crystal & space group & case & functional & result \\
\hline
Ca3RuCrO6 & C2/c, no. 15 & - & PBE+U & a-axis length 9.031 Å; b-axis lattice constant 9.385 Å; cell length c 6.488 Å; lattice angle β of the conventional cell 91.80 degrees \\
PbSc$_{2}$TiO$_{6}$ & R32, No. 155 & under 6 GPa & r²SCAN & relative volume change -4.394 % \\
Cd$_{5}$S$_{3}$Se$_{2}$ & R3m, No. 160 & - & PET-MAD-S 1.6 (machine-learned potential) & volume per atom 26.7 Å3/atom \\
GeSi$_{5}$N$_{8}$ & Pm, No. 6 & - & CHGNet 0.3.0 (machine-learned potential) & volume per atom 11.0 Å3/atom \\